DFT results

compound; system; method; remark; initial-state oxygen 1s core-electron binding energy minus its mean value in the film without defects [eV]; O 1s BE shift (initial state only, same atom, defective minus pristine) [eV]
amorphous phase of In-Ga-Zn-O with 2:1:2 cation stoichiometry; "O atom (bonded to 2 In and 1 Zn; 3.21 Å from the defect) at an O vacancy (charge 0; the missing O was bonded to 2 In and 1 Ga; nearest metals In at 1.5 Å, In at 2.0 Å, Ga at 2.1 Å, Ga at 3.2 Å and Zn at 3.4 Å)"; DFT (r2SCAN); "not checked against measurements; a learned potential made the glass; with the core hole its sign may differ"; -0.14; -0.43
amorphous phase of In-Ga-Zn-O with 2:3:1 cation stoichiometry; "O atom (bonded to 4 Ga; 2.27 Å from the defect) at an O vacancy (charge +2; the missing O was bonded to 1 In and 2 Ga; nearest metals Ga at 2.3 Å, Ga at 2.4 Å, In at 2.6 Å, Zn at 2.8 Å and Ga at 3.1 Å)"; DFT (r2SCAN); "not checked against measurements; a learned potential made the glass; includes a lasting rearrangement of the glass; without the cell's charged background, about 0.2 eV higher per unit of positive charge; with the core hole its sign may differ"; 0.49; 0.34
amorphous In-Ga-O with In:Ga = 2:1; "O atom (bonded to 3 In and 1 Ga; 2.85 Å from the defect) at an O vacancy holding one H (charge +1; as H on metal; the missing O was bonded to 2 In and 1 Ga; nearest metals Ga at 1.9 Å, In at 2.1 Å, In at 2.2 Å, In at 3.4 Å and In at 3.6 Å)"; DFT (r2SCAN); "not checked against measurements; a learned potential made the glass; without the cell's charged background, about 0.2 eV higher per unit of positive charge; with the core hole its sign may differ"; 0.24; 0.28
amorphous In-Ga-O with In:Ga = 1:5; "O atom (bonded to 3 Ga; 2.79 Å from the defect) at interstitial H (charge -1; as a hydroxyl; nearest metals Ga at 2.4 Å, Ga at 2.5 Å, In at 2.6 Å, Ga at 3.0 Å and Ga at 3.1 Å)"; DFT (r2SCAN); "not checked against measurements; a learned potential made the glass; metals trap two of the electrons, and in HSE06 such forms are almost never as stable as charge +1; without the cell's charged background, about 0.2 eV higher per unit of positive charge; with the core hole its sign may differ"; 0.15; -0.47